Computed values

Task: estimate the r²SCAN50+SOC result for C$_{9}$H$_{8}$INO$_{2}$S (space group P$\bar{1}$) (at 3 GPa).
Answer: computed band gap 5.70 eV

Q: What does AM05 give for ordered Ag$_{2}$Te$_{0.5}$Se$_{2.5}$ (space group I4/m)?
A: The computed band gap is 0.00 eV.

Task: estimate the DD-r²SCANH result for RbMgAs (space group P4/nmm) (on the lattice of RbMgSb).
Answer: computed band gap 1.51 eV

Q: What does TPSS give for inverse perovskite Sc$_{3}$InN (+1.5% uniaxial strain along [001])?
A: The computed band gap is 0.00 eV.

Task: estimate the HSE06 hybrid DFT result for Cs$_{4}$Li$_{2}$PBi (space group Amm2).
Answer: computed band gap 1.29 eV

As measured, CuGaS2 (I-42d) has a band gap of 2.43 eV (chalcopyrite, 300 K).
Task: estimate the HSE06 hybrid DFT result for chalcopyrite copper thiogallate.
Answer: computed band gap 2.20 eV

Q: What does DFT-LDA give for Hf$_{2}$MnSe$_{3}$S$_{3}$ (space group Cm) (on the lattice of Ti2MnSe3S3)?
A: The computed band gap is 0.00 eV.

Q: What does mBEEF give for Heusler FeCo$_{2}$Ge (space group Fm$\bar{3}$m) (+1% biaxial strain in the (001) plane)?
A: The computed band gap is 0.00 eV.

Task: estimate the r²SCAN+rVV10 result for SnSTe (space group P2/m).
Answer: computed band gap 0.00 eV

Q: What does TASK give for Cs$_{2}$TaOBr$_{5}$ (space group I4mm) (on the lattice of Cs2TaOCl5)?
A: The computed band gap is 2.80 eV.

Task: estimate the mTASK result for Nb$_{3}$Mo$_{2}$VC$_{2}$N$_{4}$ (space group Cm).
Answer: computed band gap 0.00 eV

Task: estimate the DFT (PBEsol) result for Mn$_{2}$Ga$_{2}$AlIn (space group Cm).
Answer: computed band gap 0.00 eV

Q: What does r2SCAN meta-GGA give for erbium monophosphide (ErP) (space group P6$_{3}$/mmc)?
A: The computed band gap is 0.00 eV.

Task: estimate the HSE06 hybrid DFT result for ordered Hf$_{0.125}$Ti$_{0.875}$O$_{2}$ (space group P1) (+1% uniaxial strain along [001]).
Answer: computed band gap 3.95 eV

Q: What does r2SCAN meta-GGA give for La$_{2}$Sc$_{3}$GaN$_{6}$ (space group Pm) (on the lattice of Y2Sc3GaN6)?
A: The computed band gap is 0.35 eV.

Q: What does HSE06 hybrid DFT give for PtCu$_{3}$Al$_{6}$ (space group P3m1) (+2.4% biaxial strain in the (0001) plane)?
A: The computed band gap is 0.00 eV.